Simulation summary

When AlSb/In0.75Ga0.25As0.75Sb0.25 on GaSb(001) is calculated with HSE06+SOC, the E_c(In0.75Ga0.25As0.75Sb0.25) - E_c(AlSb) is -1.298 eV, the E_v(AlSb) - E_v(In0.75Ga0.25As0.75Sb0.25) is -0.047 eV, the theoretical energy gap of AlSb is 1.456 eV and the theoretical energy gap of In0.75Ga0.25As0.75Sb0.25 is 0.110 eV.
We ran r²SCAN+rVV10 on CoSi2(110) on Ca3Ti2O7(100) (remark: this method failed a lab check: work of separation) and found that its interfacial work of separation is 1.08 J m-2.
When LaMg3(100) deposited on Y2MoO6(100) is calculated with r²SCAN+rVV10 with HSE06 band edges (remark: this method failed a lab check: a barrier's change between two metals on one substrate), the n-type barrier height is 0.34 eV and the p-type barrier height is 2.99 eV.
We ran r²SCAN with HSE06 band edges on the ScH2/β-Ga2O3(010) interface (remark: this method failed its lab check) and found that its n-type barrier height is -0.03 eV and its p-type barrier height is 4.22 eV.
We ran r²SCAN+rVV10 on TiW(100) [bcc (100)] on PtS(101) and found that its smallest cross-interface atomic separation is 2.36 Å and its potential step due to the interface dipole is -1.51 eV.
We ran HSE06 with r²SCAN's spin-orbit shift on a vertical Sb2Te2Se/HfSe2 heterostructure of monolayers and found that its theoretical energy gap of HfSe2 is 1.132 eV and its theoretical energy gap of Sb2Te2Se is 0.762 eV.
When the Ca2SnO4(010)/cubic SrZrO3(110) interface is calculated with r²SCAN+rVV10 with HSE06 band edges, the E_v(Ca2SnO4) - E_v(SrZrO3) is -0.28 eV and the E_c(Ca2SnO4) - E_c(SrZrO3) is -0.65 eV.
We ran HSE06+SOC on the interface of Ge0.90625Si0.09375 with In0.4375Ga0.5625As0.0625P0.9375 (substrate: Ge(110)) and found that its E_v(Ge0.90625Si0.09375) - E_v(In0.4375Ga0.5625As0.0625P0.9375) is 0.927 eV, its theoretical energy gap of Ge0.90625Si0.09375 is 0.749 eV and its theoretical energy gap of In0.4375Ga0.5625As0.0625P0.9375 is 1.888 eV.
When Fm-3m YP(100) on Pm-3m SrHg(100) is calculated with r²SCAN+rVV10, the interfacial work of separation is 1.21 J m-2, the smallest cross-interface atomic separation is 3.01 Å and the contact potential V_c is 1.03 eV.
When In0.5Al0.4375Ga0.0625As/In0.6875Ga0.3125As0.9375Sb0.0625 on InP(001) is calculated with HSE06+SOC, the E_c(In0.6875Ga0.3125As0.9375Sb0.0625) - E_c(In0.5Al0.4375Ga0.0625As) is -0.547 eV, the E_v(In0.5Al0.4375Ga0.0625As) - E_v(In0.6875Ga0.3125As0.9375Sb0.0625) is -0.378 eV, the theoretical energy gap of In0.5Al0.4375Ga0.0625As is 1.303 eV and the theoretical energy gap of In0.6875Ga0.3125As0.9375Sb0.0625 is 0.377 eV.
When TiSi on Si(111), with segregated Be is calculated with r²SCAN with HSE06 band edges (remark: this method failed its lab check), the n-type barrier height is 0.39 eV and the p-type barrier height is 0.73 eV.
When the IrSi/Si(001) interface, with segregated Cl is calculated with r2SCAN, the interfacial energy is 1.15 J m-2.